First-principles data

bixbyite diindium trioxide, point defect Mo_In, charge +2, spin 1/2, on the In site with 6 O at a mean 2.19 Å, about C2 symmetry, nucleus: In with 6 O at 2.16 to 2.31 Å, 3.82 Å from the atom with the most spin, mean of 2 alike by r2SCAN on HSE06 geometries -> quadrupole coupling eQVzz/h of ¹¹⁵In 163 MHz, net spin on the atom (in its Voronoi cell) 0.001 electrons